## Ca3Sc2Ge3O12 (Ia-3d)
r2SCAN results
mean Bader charge on calcium atoms: 1.63 e
mean Bader charge on scandium atoms: 2.14 e
mean Bader charge on germanium atoms: 2.44 e
mean Bader charge on oxygen atoms: -1.37 e